Compound, System, Theory, Remark, Result
the bcc W(110) / Mo-terminated A15 Mo3Al(001) junction, "listed from the bottom up, matched at 14:4 surface cells, strained by up to 2.6%, close-packed rows parallel", PBEsol+SOC + Landauer transport, the same calculation in r2SCAN missed its lab check on sharp joins of pure metals; an idealized interface; may not be converged, "AR 2.47 fΩ m²; electron reflection coefficient R (mean), bottom W side incidence 67.4 %; average electron reflection probability on incidence from the upper Mo3Al 55.9 %; Landauer conductance per unit area 0.2501 ×10¹⁵ S/m²"
a-Ta2O5 (4.7 OH/nm²), "reaction O-H* + MoCl5 → O-MoCl4* + HCl at a full inhibitor layer of aniline (bound by aniline + OH* → C6H6N* + H2O; 3.9 per nm²), less one molecule per cell,, surface cell area 1.27 nm², p = 10 Pa", transition-state theory on r2SCAN+rVV10, "not checked against measurements; one patch of a glass that a learned potential made; the adsorbed precursor is ionized, so this holds only at about one per cell; the slab has a lower form; with estimated vibrations", "log10 of the site-normalised net rate (s⁻¹) at 250 °C, parallel reactions not considered 2.7; log10 of the site-normalised net rate (s⁻¹) at 400 °C, parallel reactions not considered 2.0; log10 of the site-normalised net rate (s⁻¹) at 550 °C, parallel reactions not considered 1.6"
"chlorinated monoclinic HfO2(-111), with 9.2 Cl per nm²", "reaction Hf(Me2amd)3* + Cl* → Hf vacancy + HfCl(Me2amd)3(g) (Me2amd = N,N'-dimethylacetamidinate) at a top Hf atom (originally bonded to 4 O and 3 Cl), 1.31 nm² cell", rev-vdW-DF2//r2SCAN+rVV10, not checked against measurements; includes the strain of a crowded layer; may include a rearrangement of the surface, energy cost of releasing the etch product from the surface into the gas phase 1.71 eV
pristine W(110), "bis(acetylacetonato)dioxomolybdenum adsorbed on a full inhibitor layer of aniline (bound by aniline → C6H6N* + ½ H2; 2.0 per nm²), A = 1.48 nm² per cell", transition-state theory on r2SCAN+rVV10, not checked against measurements; with estimated vibrations, "Arrhenius activation energy for molecular desorption (250 °C) 4.69 eV; log10 of the prefactor of molecular desorption in s⁻¹ at 250 °C 22.9; log10[k_des,mol (s⁻¹)] at 150 °C -33.0; log10[k_des,mol (s⁻¹)] at 250 °C -22.3; log10[k_des,mol (s⁻¹)] at 350 °C -15.1"